Computed values

Crystal & Space group & Case & Functional & Result & experimental value \\
\hline
BaPdAgGa & R3m & - & PET-OMat-S (machine-learned potential) & frequency of the lowest Γ-point optical mode (negative values denote imaginary frequencies) 59.56 cm^-1 & - \\
hexagonal ScAg$_5$ & P-62m, hexagonal & - & PET-OMAD-S (machine-learned potential) & frequency of the lowest Γ-point optical mode (negative values denote imaginary frequencies) 71.34 cm^-1 & - \\
rhombohedral GaAlB$_2$N$_4$ & R3m, rhombohedral & - & DFT (r2SCAN) & frequency of the lowest Γ-point optical mode (negative values denote imaginary frequencies) 139.6 cm^-1; lattice thermal conductivity at room temperature, averaged over x, y and z 20.72 W/(m·K); basal-plane (⊥ c) lattice thermal conductivity at room temperature 23.57 W/(m·K); directionally averaged lattice thermal conductivity at room temperature without isotope scattering 21.25 W/(m·K) & - \\
trigonal zinc monosulfide & P3m1, trigonal & biaxially strained by -1% in the (11-20) plane & DFT (PBEsol) & frequency of the lowest Γ-point optical mode (negative values denote imaginary frequencies) 27.02 cm^-1; ε$_∞$ (isotropic average) 6.084; n$_∞$ (orientational average) 2.466 & unstrained ZnS (cubic, F-43m): electronic permittivity = 5.1 (298 K); unstrained ZnS (phase not stated): refractive index = 2.356 (298 K) \\
hexagonal AuCu$_5$ & P-62m, hexagonal & - & DFT (r2SCAN) & frequency of the lowest Γ-point optical mode (negative values denote imaginary frequencies) 92.45 cm^-1 & - \\
cubic Hf$_3$Te & Pm-3n, cubic & - & DFT (r2SCAN) & frequency of the lowest Γ-point optical mode (negative values denote imaginary frequencies) 74.44 cm^-1 & - \\
orthorhombic Au$_5$Al$_3$ & Cmmm, orthorhombic & - & hybrid DFT (HSE06) & frequency of the lowest Γ-point optical mode (negative values denote imaginary frequencies) -38.19 cm^-1 & - \\
rhombohedral KLaO$_2$ & R-3m, rhombohedral & - & DFT (PBEsol) & frequency of the lowest Γ-point optical mode (negative values denote imaginary frequencies) 88.89 cm^-1; lattice thermal conductivity at room temperature, averaged over x, y and z 4.846 W/(m·K); basal-plane (⊥ c) lattice thermal conductivity at room temperature 6.032 W/(m·K); c-axis lattice thermal conductivity at room temperature 2.475 W/(m·K); directionally averaged lattice thermal conductivity at room temperature without isotope scattering 4.863 W/(m·K) & - \\
tetragonal WMoPt$_4$ & P4/mmm, tetragonal & +2.4% uniaxial deformation along [001], cell otherwise fixed & EAM (force field) & frequency of the lowest Γ-point optical mode (negative values denote imaginary frequencies) 39.25 cm^-1 & - \\
tetragonal YZnSn$_2$ & P4/nmm, tetragonal & biaxially strained by -1% in the (001) plane & MACE-MPA-0 (machine-learned potential) & frequency of the lowest Γ-point optical mode (negative values denote imaginary frequencies) 49.94 cm^-1 & - \\
tetragonal EuAgSeF & P4/nmm, tetragonal & uniaxially strained by +1% along [110] & hybrid DFT (HSE06) & frequency of the lowest Γ-point optical mode (negative values denote imaginary frequencies) 44.35 cm^-1 & - \\
tetragonal diindium pentatelluride & I4/m, tetragonal & ε$_{biax}$ = -4.5% in the (001) plane, all other strains zero & hybrid DFT (HSE06) & frequency of the lowest Γ-point optical mode (negative values denote imaginary frequencies) 43.46 cm^-1 & - \\